Within TM, the (1 0 0) facet of SrInAlTe₄ [P4/nbm] (12.4 Å thick film) is found to have a conduction band minimum below the vacuum level of 4.17 eV.

A neutral F vacancy in HfAsO₄F [C2/m] (28-atom supercell) was studied in WC, where its net spin magnetisation per cell equals 1 μ_B and its max. atomic spin moment m_s equals 0.320 μ_B.